Computed values

Within r2SCAN+rVV10 with HSE06 band edges, orthorhombic lead zirconate (001) on a hexagonal YCuO2(11-20) substrate is found to have a valence band offset of PbZrO3 with respect to YCuO2 of -0.822 eV and a conduction band offset of PbZrO3 with respect to YCuO2 of -1.22 eV.
Within r2SCAN+rVV10 with HSE06 band edges, P63/mmc Li3As(0001) on P63/mmc WSe2(0001) is found to have a valence band offset of Li3As with respect to WSe2 of 0.973 eV and a conduction band offset of Li3As with respect to WSe2 of 0.639 eV.
rock-salt sodium hydride (100) on top of cubic Ca3BiN(100) was studied in r2SCAN+rVV10, where its work of separation equals 0.541 J/m^2, its smallest cross-interface atomic separation equals 2.34 angstrom and its interface dipole Δ equals -0.321 eV.
a zinc oxide/Mg0.125Cd0.125Zn0.75O heterostructure on In0.125Ga0.875N(10−10) was studied in HSE06 with spin–orbit coupling (remark: this method failed a lab check: barrier for holes), where its valence band offset of ZnO with respect to Mg0.125Cd0.125Zn0.75O equals 0.0732 eV.
In0.4375Ga0.5625As/In0.0625Al0.5625Ga0.375As on InP(001) was studied in HSE06 with spin–orbit coupling, where its conduction band offset of In0.0625Al0.5625Ga0.375As with respect to In0.4375Ga0.5625As equals 0.693 eV, its valence band offset of In0.4375Ga0.5625As with respect to In0.0625Al0.5625Ga0.375As equals 0.176 eV, its calculated bandgap of In0.4375Ga0.5625As equals 0.627 eV and its calculated bandgap of In0.0625Al0.5625Ga0.375As equals 1.50 eV.
Within r2SCAN+rVV10, P6/mmm TaB2(0001) on P63/mmc Ti2GaC(0001) is found to have a work of separation of 7.55 J/m^2, a smallest cross-interface atomic separation of 2.36 angstrom and a work function of TaB2 minus that of Ti2GaC of 1.49 eV.
tetragonal cadmium tin arsenide (101) on a zircon-type hafnium silicate (100) substrate was studied in r2SCAN+rVV10 with HSE06 band edges, where its valence band offset of CdSnAs2 with respect to HfSiO4 equals 4.38 eV and its conduction band offset of CdSnAs2 with respect to HfSiO4 equals -2.72 eV.
Within r2SCAN+rVV10, R-3c Zr3O(10-11) on Fm-3m Cu(100) is found to have a work of separation of 3.22 J/m^2, a smallest cross-interface atomic separation of 2.32 angstrom and a work function of Zr3O minus that of Cu of -1.43 eV.